With DFT-r2SCAN, we obtain for interstitial B at the Σ5 (210)[001] symmetric tilt grain boundary in CsCl-type NiAl (one B atom per 0.37 nm² of boundary, pulled along its normal at 0 K with the lateral lattice held, 88-site bicrystal 5.7 Å across at its narrowest with boundaries 14 Å apart, strain counted from the clean bicrystal's length) a distance between the Al-Ni neighbours that the load stretches most (at 0% strain) of 2.59 Å and a radius of the largest void, to the nearest nucleus (at 0% strain) of 2.0 Å.